Relaxed structures from a DFT study of Se on N's site at the threading screw (c-type) dislocation in GaN (P63mc)

They can include metastable forms and reference structures, such as a clean host or a free molecule. Learned potentials proposed many of the starting structures, and made any amorphous part.

The defect in the dipole's cell (Ga336N335Se, charge -1), relaxed in r2SCAN:
672
Lattice="17.5781 -19.2567 2.5678 20.6375 19.2567 -2.5087 0 0 10.3674" pbc="T T T"
N 15.411 13.273 -1.388
N 16.977 10.525 -1.336
N 23.316 10.568 -1.302
N 24.905 13.329 -1.287
N 20.145 10.55 -1.239
N 18.563 13.306 -1.181
N 21.734 13.323 -1.155
N 23.311 16.09 -0.983
Ga 13.751 8.697 -0.915
Ga 26.522 8.727 -0.886
N 20.145 16.077 -0.938
Ga 15.358 11.436 -0.795
Ga 15.342 5.95 -0.657
Ga 24.909 5.996 -0.683
Ga 16.945 8.697 -0.68
Ga 23.326 8.732 -0.667
Ga 24.93 11.475 -0.729
Ga 20.137 8.714 -0.596
Ga 18.543 11.454 -0.613
Ga 21.735 11.47 -0.593
Ga 16.952 14.199 -0.563
Ga 18.539 5.961 -0.509
Ga 21.73 5.972 -0.515
Ga 20.141 14.208 -0.452
Ga 23.332 14.219 -0.503
Ga 23.315 3.226 -0.356
Ga 16.945 3.214 -0.327
Ga 20.133 3.222 -0.282
N 4.26 3.243 -0.246
Ga 18.551 16.951 -0.228
Ga 21.727 16.962 -0.216
Ga 12.194 0.463 0.023
Ga 15.372 0.467 -0.009
Ga 18.545 0.468 -0.001
Ga 21.706 0.474 0.001
Ga 24.871 0.472 0.006
N 32.792 3.183 0.039
N 7.501 3.234 0.061
N 9.267 0.391 0.236
Ga 2.645 2.29 0.239
Ga 23.367 -2.264 0.361
Ga 5.836 2.288 0.357
Ga 34.459 2.26 0.403
N 28.253 -3.22 0.477
Ga 13.82 -2.285 0.482
N 9.054 5.954 0.504
N 31.227 5.96 0.484
Ga 26.549 -2.259 0.576
Ga 31.202 2.19 0.716
N 29.55 3.204 0.675
N 10.62 8.708 0.696
N 29.664 8.738 0.739
Ga 24.967 -5.03 0.772
N 8.952 -3.148 0.78
N 10.739 3.219 0.809
N 7.435 -5.927 0.923
Ga 12.243 -5.027 0.911
Ga 10.636 -2.245 0.941
Ga 9.054 2.387 0.875
Ga 7.398 5.035 0.875
Ga 32.862 5.001 0.858
N 28.062 5.995 0.927
N 12.22 5.949 0.973
N 13.791 8.701 1.041
Ga 10.652 -7.775 1.145
Ga 26.564 -7.788 1.076
N 31.462 -3.238 1.15
N 26.484 8.746 1.07
Ga 28.139 -5.032 1.179
Ga 8.987 7.784 1.15
N 15.394 11.438 1.158
N 24.901 11.503 1.227
N 5.825 -3.166 1.321
N 26.374 3.36 1.323
Ga 29.693 5.017 1.317
N 15.365 5.924 1.3
N 24.853 6.024 1.269
N 16.962 8.688 1.273
N 23.295 8.749 1.286
N 18.555 11.465 1.34
Ga 29.741 -7.797 1.447
Ga 9.067 -4.987 1.367
N 27.244 0.747 1.401
N 13.792 3.141 1.439
Ga 10.583 5.028 1.393
N 18.541 5.938 1.445
N 21.711 5.96 1.438
N 20.132 8.712 1.357
N 21.722 11.49 1.36
N 16.984 14.22 1.391
Ga 7.482 -7.774 1.501
N 34.559 -3.183 1.536
Ga 29.793 -2.412 1.53
Ga 12.162 7.791 1.538
Ga 28.118 7.817 1.546
N 20.144 14.238 1.502
N 23.316 14.255 1.452
N 16.955 3.17 1.629
N 23.283 3.201 1.596
Ga 13.754 10.542 1.648
Ga 31.361 -5.083 1.689
N 7.172 -0.374 1.666
N 20.124 3.186 1.672
Ga 26.526 10.572 1.719
N 18.564 16.993 1.727
N 21.728 17.002 1.739
Ga 5.884 -5.034 1.789
N 4.187 -0.392 1.811
Se 29.754 -0.07 1.827
Ga 27.955 2.366 1.812
Ga 26.486 5.157 1.819
Ga 15.344 7.785 1.841
Ga 24.911 7.848 1.849
Ga 15.374 13.253 1.849
Ga 7.406 -2.255 1.893
N 1.069 -0.413 1.861
N 33.077 -0.377 1.882
N 36.166 -0.421 1.929
N 15.39 0.397 1.947
N 24.702 0.401 1.948
Ga 13.748 5.031 1.87
Ga 16.953 10.526 1.897
Ga 23.329 10.574 1.931
Ga 24.935 13.32 1.942
N 12.241 0.293 1.978
N 18.536 0.42 1.954
N 21.658 0.427 1.955
Ga 18.542 7.791 1.998
Ga 21.733 7.81 2
Ga 20.141 10.548 1.991
Ga 18.55 13.285 2.048
Ga 12.225 2.222 2.056
Ga 16.943 5.044 2.097
Ga 23.324 5.067 2.071
Ga 21.739 13.305 2.076
Ga 4.264 -2.281 2.194
Ga 32.954 -2.286 2.168
Ga 24.911 2.306 2.219
N 2.639 2.353 2.195
Ga 20.136 5.053 2.158
Ga 23.335 16.056 2.245
N 15.408 -16.031 2.321
N 18.624 -16.021 2.259
N 16.998 -2.341 2.276
N 20.177 -2.335 2.255
N 23.36 -2.347 2.322
Ga 8.811 0.346 2.31
Ga 15.371 2.289 2.317
N 5.817 2.381 2.307
Ga 20.142 16.04 2.292
N 13.828 -2.362 2.434
Ga 18.546 2.3 2.392
Ga 21.726 2.306 2.38
N 34.493 2.353 2.365
N 17.008 -13.291 2.511
N 20.219 -13.284 2.515
N 18.602 -5.08 2.482
N 21.795 -5.082 2.526
N 26.596 -2.315 2.548
N 18.61 -10.553 2.61
N 17.007 -7.819 2.632
N 20.208 -7.816 2.615
N 15.412 -5.085 2.585
Ga 26.378 -0.372 2.649
Ga 2.632 0.464 2.598
Ga 5.733 0.475 2.59
N 13.791 -13.301 2.667
N 23.431 -13.287 2.694
N 15.404 -10.558 2.691
N 21.817 -10.548 2.685
N 24.998 -5.059 2.726
Ga 16.975 -0.456 2.698
Ga 20.116 -0.452 2.697
Ga 23.219 -0.458 2.724
Ga 34.623 0.45 2.704
Ga 37.719 0.457 2.68
N 31.32 2.441 2.695
Ga 17.027 -16.973 2.812
N 13.811 -7.821 2.799
N 23.411 -7.806 2.752
Ga 13.833 -0.46 2.754
N 8.97 2.272 2.831
N 7.428 5.063 2.829
N 32.871 5.114 2.812
N 12.201 -10.544 2.917
N 25.018 -10.549 2.916
N 12.231 -5.093 2.863
N 10.679 -2.421 2.901
Ga 31.729 0.588 2.884
N 26.602 -7.795 3.033
Ga 18.597 -3.21 2.974
Ga 21.773 -3.209 3.004
Ga 4.217 3.216 2.981
Ga 15.421 -14.23 3.137
Ga 18.614 -14.22 3.067
N 10.613 -7.771 3.102
N 28.195 -5.048 3.137
Ga 15.434 -3.215 3.066
Ga 10.716 -0.536 3.111
N 9.034 7.77 3.108
Ga 21.8 -14.218 3.151
Ga 17.018 -11.474 3.243
Ga 20.205 -11.466 3.243
Ga 17.021 -5.967 3.204
Ga 20.198 -5.961 3.179
Ga 24.972 -3.162 3.151
Ga 15.428 -8.726 3.346
Ga 18.611 -8.717 3.259
Ga 21.796 -8.708 3.322
Ga 23.383 -5.944 3.304
N 9.014 -4.991 3.328
Ga 7.385 3.183 3.274
Ga 32.934 3.252 3.253
N 29.645 5.034 3.276
Ga 13.827 -11.479 3.395
Ga 23.388 -11.465 3.404
N 29.785 -7.793 3.403
Ga 13.85 -5.98 3.386
Ga 12.3 -3.244 3.366
N 10.629 4.974 3.354
Ga 24.975 -8.707 3.536
N 7.438 -7.751 3.459
N 29.924 -2.481 3.488
N 12.205 7.756 3.496
N 28.073 7.801 3.504
Ga 12.239 -8.712 3.575
Ga 26.551 -5.941 3.598
N 31.425 -5.095 3.639
N 13.792 10.532 3.604
Ga 10.649 -11.477 3.687
Ga 10.657 -5.937 3.73
N 5.851 -4.979 3.748
Ga 28.168 -3.198 3.684
Ga 8.983 5.931 3.728
Ga 31.293 5.944 3.709
N 26.491 10.568 3.675
N 27.987 2.275 3.768
N 13.794 4.988 3.827
N 26.46 5.075 3.776
N 15.376 7.766 3.797
N 24.892 7.819 3.804
N 16.969 10.536 3.85
N 15.385 13.301 3.801
Ga 9.068 -8.695 3.905
Ga 28.149 -8.707 3.868
N 7.436 -2.17 3.852
Ga 29.668 3.188 3.852
Ga 10.574 8.706 3.923
N 20.142 10.553 3.945
N 23.314 10.57 3.884
N 24.902 13.33 3.898
Ga 29.742 -5.956 4.031
Ga 9.084 -3.167 3.985
N 12.24 2.178 4.001
Ga 10.567 3.142 4.003
N 23.302 5.044 4.027
N 18.552 7.781 3.951
N 21.724 7.798 3.953
Ga 29.705 8.718 3.967
N 18.555 13.311 4.003
N 21.729 13.326 4.03
N 32.996 -2.269 4.12
N 16.962 5.014 4.051
N 20.135 5.028 4.112
Ga 7.483 -5.931 4.151
N 4.266 -2.232 4.15
Ga 29.864 -0.671 4.243
N 24.874 2.285 4.188
Ga 12.155 5.936 4.201
Ga 28.118 5.967 4.161
N 20.131 16.082 4.247
N 23.305 16.092 4.201
N 15.376 2.247 4.271
N 18.549 2.264 4.347
N 21.719 2.273 4.337
Ga 13.75 8.703 4.268
Ga 26.525 8.726 4.298
Ga 31.389 -3.309 4.404
Ga 15.348 11.453 4.388
Ga 5.905 -3.177 4.546
N 2.668 0.504 4.55
N 5.862 0.538 4.521
Ga 26.505 3.257 4.528
Ga 15.343 5.952 4.527
Ga 24.915 5.995 4.506
Ga 16.942 8.703 4.503
Ga 23.327 8.732 4.519
Ga 24.93 11.475 4.456
N 26.399 -0.469 4.636
N 37.712 0.496 4.634
Ga 20.136 8.716 4.588
Ga 18.54 11.458 4.571
Ga 21.733 11.471 4.592
Ga 16.942 14.205 4.62
N 13.768 -0.51 4.709
N 16.96 -0.494 4.652
N 20.132 -0.488 4.651
N 23.277 -0.493 4.674
N 34.559 0.489 4.66
Ga 13.741 3.203 4.662
Ga 18.54 5.963 4.674
Ga 21.732 5.975 4.667
Ga 20.135 14.211 4.733
Ga 23.329 14.22 4.681
N 17.037 -16.914 4.77
Ga 34.537 -3.235 4.755
N 31.428 0.45 4.78
Ga 28.013 0.508 4.835
Ga 23.329 3.236 4.816
N 18.585 -3.233 4.929
Ga 7.515 -0.404 4.906
N 4.262 3.244 4.938
Ga 16.949 3.214 4.856
Ga 20.14 3.223 4.899
N 18.618 -14.17 5.021
N 15.384 -3.236 5.022
N 21.787 -3.232 4.962
Ga 4.275 -0.45 5.047
Ga 18.53 16.953 4.959
Ga 21.717 16.963 4.969
N 15.423 -14.171 5.092
N 21.811 -14.164 5.105
N 20.204 -5.969 5.133
N 25 -3.222 5.115
Ga 1.086 -0.463 5.095
N 10.466 -0.406 5.09
Ga 24.862 0.512 5.118
N 17.013 -11.439 5.197
N 20.214 -11.436 5.196
N 18.609 -8.705 5.212
N 17 -5.97 5.158
Ga 32.993 -0.524 5.154
Ga 36.135 -0.477 5.17
Ga 12.195 0.464 5.207
Ga 15.375 0.468 5.177
Ga 18.551 0.47 5.187
Ga 21.716 0.481 5.195
N 7.502 3.234 5.245
N 32.859 3.237 5.211
N 13.814 -11.432 5.349
N 15.406 -8.704 5.299
N 21.815 -8.704 5.276
N 13.793 -5.966 5.342
N 23.414 -5.965 5.26
N 12.164 -3.209 5.33
N 23.415 -11.446 5.358
N 9.267 0.391 5.421
Ga 2.649 2.29 5.423
Ga 15.453 -16.048 5.547
Ga 18.624 -16.044 5.488
N 12.2 -8.703 5.531
N 25.017 -8.715 5.492
Ga 16.999 -2.286 5.505
Ga 20.183 -2.282 5.482
Ga 5.838 2.288 5.541
N 10.611 -11.461 5.645
N 26.618 -5.954 5.557
N 28.258 -3.174 5.64
Ga 23.368 -2.267 5.553
Ga 34.489 2.269 5.591
Ga 17.025 -13.297 5.741
Ga 20.204 -13.292 5.745
N 10.592 -5.936 5.69
Ga 18.606 -5.037 5.712
Ga 13.821 -2.285 5.666
Ga 26.558 -2.25 5.737
N 9.055 5.953 5.687
N 31.241 5.96 5.67
Ga 18.612 -10.543 5.841
N 28.199 -8.724 5.825
Ga 20.204 -7.788 5.847
Ga 15.423 -5.041 5.815
Ga 21.791 -5.031 5.757
N 29.6 3.202 5.814
Ga 13.85 -13.285 5.893
Ga 23.384 -13.297 5.92
Ga 15.43 -10.543 5.92
Ga 21.797 -10.54 5.915
N 9.023 -8.698 5.862
Ga 17.019 -7.792 5.863
Ga 31.291 2.275 5.857
N 10.621 8.706 5.879
N 29.661 8.729 5.924
Ga 13.833 -7.794 6.029
Ga 23.39 -7.782 5.981
N 29.792 -5.951 5.988
Ga 24.975 -5.011 5.955
N 8.951 -3.147 5.964
N 10.741 3.218 5.994
Ga 12.24 -10.547 6.144
Ga 24.982 -10.548 6.144
N 7.434 -5.925 6.107
Ga 12.243 -5.026 6.095
Ga 10.635 -2.245 6.125
Ga 9.055 2.387 6.059
Ga 7.399 5.035 6.059
Ga 32.887 5.024 6.056
N 28.074 5.962 6.117
N 12.221 5.948 6.157
N 13.793 8.699 6.224
Ga 10.652 -7.773 6.33
Ga 26.568 -7.776 6.259
N 31.38 -3.163 6.344
Ga 8.988 7.783 6.334
N 26.489 8.731 6.253
N 15.394 11.441 6.34
Ga 28.147 -4.987 6.358
N 24.904 11.496 6.41
N 5.822 -3.165 6.505
N 26.481 3.18 6.486
Ga 29.715 5.001 6.501
N 15.369 5.922 6.483
N 24.894 5.963 6.457
N 16.964 8.688 6.457
N 20.138 8.707 6.541
N 23.311 8.725 6.472
N 18.558 11.463 6.524
N 21.728 11.482 6.544
Ga 29.739 -7.783 6.628
Ga 9.066 -4.987 6.551
N 13.796 3.14 6.623
Ga 10.584 5.028 6.576
N 18.547 5.934 6.629
N 21.725 5.947 6.622
N 16.987 14.222 6.574
N 23.317 14.252 6.635
Ga 7.481 -7.773 6.686
N 34.536 -3.177 6.713
Ga 29.727 -2.186 6.718
Ga 12.164 7.79 6.721
Ga 28.117 7.795 6.731
N 20.147 14.235 6.685
N 16.964 3.167 6.813
N 23.326 3.179 6.779
Ga 13.758 10.538 6.832
Ga 31.325 -5.033 6.869
N 7.17 -0.373 6.851
N 28.228 0.358 6.851
N 20.143 3.179 6.855
Ga 26.527 10.561 6.902
N 18.565 16.991 6.911
N 21.729 17.001 6.923
Ga 5.882 -5.033 6.973
N 1.046 -0.411 7.048
N 4.179 -0.392 6.996
Ga 28.114 2.295 6.995
Ga 26.524 5.05 6.986
Ga 15.347 7.784 7.025
Ga 24.929 7.81 7.031
Ga 15.375 13.258 7.026
Ga 7.404 -2.254 7.077
N 32.938 -0.401 7.092
N 36.101 -0.416 7.123
N 15.403 0.396 7.131
N 18.571 0.418 7.14
N 21.752 0.422 7.146
N 24.947 0.404 7.077
Ga 13.75 5.03 7.053
Ga 16.954 10.526 7.079
Ga 23.336 10.559 7.113
Ga 24.936 13.315 7.125
N 29.513 -0.268 7.212
N 12.247 0.292 7.162
Ga 12.229 2.221 7.24
Ga 18.545 7.789 7.181
Ga 21.739 7.801 7.184
Ga 20.144 10.544 7.175
Ga 18.551 13.284 7.232
Ga 16.948 5.042 7.281
Ga 20.143 5.049 7.342
Ga 23.337 5.051 7.259
Ga 21.741 13.3 7.258
N 18.631 -16.018 7.443
Ga 4.26 -2.281 7.379
N 20.197 -2.332 7.437
Ga 32.918 -2.31 7.362
Ga 24.941 2.298 7.445
N 2.633 2.352 7.379
Ga 23.335 16.055 7.428
N 15.427 -16.022 7.504
N 17.007 -2.339 7.459
N 23.405 -2.334 7.509
Ga 8.81 0.345 7.496
Ga 15.377 2.289 7.502
N 34.462 2.339 7.549
N 5.814 2.381 7.49
Ga 20.143 16.039 7.475
N 13.832 -2.362 7.617
Ga 18.559 2.299 7.577
Ga 21.747 2.305 7.568
N 17.015 -13.286 7.695
N 20.222 -13.282 7.699
N 18.607 -5.075 7.666
N 21.805 -5.07 7.71
N 26.651 -2.411 7.701
N 18.613 -10.549 7.794
N 17.01 -7.815 7.816
N 20.211 -7.81 7.8
N 15.415 -5.083 7.768
Ga 26.533 -0.485 7.84
Ga 2.618 0.463 7.781
Ga 5.728 0.475 7.773
Ga 31.391 0.53 7.846
N 31.247 2.418 7.825
N 13.807 -13.284 7.851
N 23.432 -13.287 7.877
N 15.409 -10.551 7.874
N 21.818 -10.547 7.869
N 23.412 -7.806 7.935
N 25.003 -5.063 7.91
Ga 13.841 -0.46 7.937
Ga 16.995 -0.455 7.881
Ga 20.169 -0.449 7.879
Ga 23.36 -0.436 7.901
Ga 34.517 0.441 7.899
Ga 37.681 0.454 7.864
Ga 17.039 -16.971 7.999
N 13.813 -7.819 7.983
N 12.232 -5.093 8.047
N 8.968 2.272 8.015
N 7.426 5.062 8.012
N 32.855 5.07 8.012
N 25.019 -10.55 8.099
N 12.204 -10.541 8.101
N 10.68 -2.422 8.084
N 26.603 -7.801 8.215
Ga 15.439 -3.213 8.25
Ga 18.61 -3.204 8.158
Ga 21.798 -3.192 8.189
Ga 4.212 3.214 8.165
Ga 15.43 -14.224 8.322
Ga 18.618 -14.219 8.252
Ga 21.802 -14.217 8.335
N 10.612 -7.773 8.287
N 28.208 -5.07 8.32
Ga 10.719 -0.536 8.293
N 9.033 7.768 8.292
Ga 17.021 -11.47 8.428
Ga 20.206 -11.464 8.427
Ga 18.614 -8.713 8.442
Ga 17.025 -5.963 8.388
Ga 20.205 -5.953 8.363
Ga 25.002 -3.169 8.358
Ga 32.87 3.184 8.444
Ga 15.431 -8.722 8.53
Ga 21.797 -8.707 8.506
Ga 23.387 -5.944 8.487
N 9.014 -4.992 8.511
Ga 12.302 -3.243 8.55
Ga 7.383 3.182 8.458
N 10.627 4.973 8.538
N 29.632 5.022 8.466
Ga 13.833 -11.47 8.581
Ga 23.388 -11.464 8.587
N 7.438 -7.756 8.643
N 29.789 -7.799 8.586
Ga 13.852 -5.978 8.57
Ga 24.975 -8.708 8.718
N 29.924 -2.44 8.686
N 12.205 7.753 8.679
N 28.07 7.8 8.686
Ga 12.24 -8.711 8.759
Ga 26.555 -5.948 8.777
N 31.419 -5.083 8.818
N 13.796 10.524 8.789
Ga 10.652 -11.476 8.872
Ga 10.657 -5.938 8.914
N 5.851 -4.981 8.931
Ga 28.199 -3.235 8.872
N 27.917 2.283 8.935
N 26.447 5.063 8.937
Ga 8.982 5.929 8.912
Ga 31.283 5.932 8.894
N 26.492 10.567 8.857
N 7.436 -2.171 9.036
N 13.793 4.987 9.011
N 15.377 7.763 8.98
N 24.891 7.816 8.982
Ga 9.066 -8.701 9.089
Ga 28.151 -8.709 9.051
Ga 29.598 3.194 9.091
N 18.554 7.777 9.134
N 21.725 7.794 9.137
Ga 10.573 8.701 9.107
Ga 29.704 8.715 9.15
Ga 29.752 -5.967 9.216
Ga 9.084 -3.168 9.168
N 12.238 2.178 9.185
Ga 10.565 3.141 9.186
N 16.961 5.013 9.235
N 23.298 5.034 9.211
Ga 7.483 -5.935 9.334
N 33.008 -2.277 9.306
N 4.266 -2.233 9.334
Ga 29.653 -0.625 9.285
N 20.132 5.027 9.294
Ga 28.098 5.969 9.34
N 24.858 2.257 9.397
Ga 12.153 5.934 9.384
N 15.373 2.247 9.455
N 18.543 2.264 9.53
N 21.705 2.271 9.519
Ga 31.396 -3.291 9.575
Ga 5.905 -3.179 9.73
N 26.241 -0.65 9.729
N 2.664 0.504 9.732
N 5.86 0.538 9.705
N 16.955 -0.496 9.833
N 20.12 -0.492 9.827
N 23.26 -0.49 9.839
N 31.324 0.381 9.768
N 34.526 0.483 9.842
N 37.7 0.494 9.814
Ga 13.738 3.202 9.846
Ga 26.467 3.273 9.752
Ga 34.539 -3.234 9.946
N 13.766 -0.512 9.892
N 17.022 -16.916 9.955
Ga 27.796 0.496 10.03
N 18.583 -3.234 10.112
N 21.784 -3.234 10.143
Ga 7.514 -0.404 10.089
N 18.613 -14.174 10.205
N 15.383 -3.238 10.206
Ga 4.273 -0.45 10.229
N 15.414 -14.182 10.277
N 21.808 -14.166 10.288
N 16.998 -5.973 10.341
N 20.202 -5.971 10.316
N 24.992 -3.253 10.318
Ga 1.078 -0.461 10.275
Ga 32.907 -0.494 10.273
Ga 36.113 -0.475 10.343
N 10.465 -0.407 10.272
N 17.009 -11.445 10.381
N 20.211 -11.439 10.38
N 18.607 -8.708 10.395
N 23.406 -5.977 10.443
N 13.807 -11.447 10.536
N 23.413 -11.449 10.541
N 15.403 -8.71 10.484
N 21.811 -8.709 10.46
N 13.793 -5.969 10.526
N 12.164 -3.21 10.513
Ga 15.427 -16.061 10.732
Ga 18.614 -16.049 10.672
N 12.199 -8.708 10.716
N 25.014 -8.722 10.675
N 26.612 -5.974 10.737
Ga 16.997 -2.287 10.688
Ga 20.181 -2.283 10.664
N 10.609 -11.47 10.829
Ga 17.017 -13.304 10.924
Ga 20.2 -13.295 10.928
N 10.592 -5.938 10.873
Ga 18.604 -5.039 10.895
Ga 21.79 -5.033 10.938
Ga 18.609 -10.546 11.024
N 9.023 -8.7 11.045
N 28.199 -8.73 11.009
Ga 17.016 -7.795 11.046
Ga 20.201 -7.79 11.029
Ga 15.422 -5.043 10.999
Ga 13.835 -13.308 11.078
Ga 23.382 -13.3 11.104
Ga 15.424 -10.552 11.104
Ga 21.794 -10.543 11.098
Ga 13.831 -7.797 11.213
Ga 23.386 -7.79 11.165
N 29.801 -5.967 11.176
Ga 12.237 -10.553 11.328
Ga 24.979 -10.553 11.328
